Compound & Symmetry & Case & Theory & Minimum optical phonon frequency ω_min at the Γ point (imaginary modes negative) [1/cm] \\
\hline
C5 Ta6 & C2/m & - & PBEsol & 124.2 \\
Lu1 O2 & P1̄ & with the lattice vectors of YO₂ & PET-OMAD-S (machine-learned potential) & -33.85 \\